{"formula": "(001)-oriented polar orthorhombic Hf0.5Zr0.5O2 (space group Pca2_1) between short-circuited (110)-oriented tungsten electrodes", "case": "8 cation planes thick, ordered alloy, bcc W strained to fit the film, abrupt single-domain model, polarization counted from cubic fluorite, with 1/2 O removed and 1/2 F added for each outermost cation at its top interface, at the top electrode", "xc": "PBEsol with a finer k-mesh on r2SCAN+rVV10 geometries", "remark": "the same calculation in r2SCAN+rVV10 missed its lab check; includes any change in the interface's bonding", "n-type SBH difference between polarization states (away from minus toward the electrode) [eV]": -0.51}
{"formula": "the aqueous cleavage of the Si-N bond of SiF3-NHSi(CH3)3 (a cluster model of SiCN) by water (helped by H3PO4)", "case": "3 further explicit waters, etchant at 1 mol/L, associative path", "xc": "LC-ωPBE-D3(BJ)/SMD//B3LYP-D4", "remark": "this method missed its lab check", "Gibbs energy ΔG at 25 °C of the third intermediate (an adduct) referenced to infinitely separated reactants [kJ/mol]": -48.6, "Gibbs energy of TS4 with respect to the separated reactants at 25 °C, step with Si-O bond scission and 2 H transfers [kJ/mol]": 12.6, "Gibbs free energy of the fourth intermediate (adduct) relative to the separated reactants at 25 °C [kJ/mol]": -10.2, "free energy of TS5 (Si-N bond breaking) at 25 °C with respect to the separated reactants [kJ/mol]": 16.8, "Gibbs free energy of the product complex relative to the separated reactants at 25 °C [kJ/mol]": -55.9}
{"formula": "amorphous Ga-Zn oxide (Ga:Zn = 5:1)", "case": "O atom (bonded to 3 Ga; 3.44 Å from the defect) at an O vacancy (charge +2; the missing O was bonded to 2 Ga and 1 Zn; nearest metals Ga at 1.8 Å, Zn at 2.4 Å, Ga at 2.5 Å, Ga at 3.2 Å and Ga at 3.5 Å)", "xc": "HSE06 on r2SCAN geometries", "remark": "such values missed their lab check; a learned potential made the glass", "¹⁷O NMR quadrupolar coupling parameter C_Q [MHz]": 5.00}
{"formula": "LaCl3(10-10) facet", "case": "reaction La* + 3 Cl* + 2 CF3COOH(g) → La vacancy + LaCl(CF3COO)2(g) + 2 HCl(g) at a top La atom (originally bonded to 8 Cl), 1.96 nm² supercell", "xc": "HSE06-D3(BJ)//r2SCAN+rVV10", "remark": "r2SCAN+rVV10 missed its lab check on which materials etch", "overall energy of reaction per atom etched [eV]": 4.75}